Calculated properties

Tb5NiPb3 in P63/mcm / DFT (PBE) / E_form -0.5 eV per atom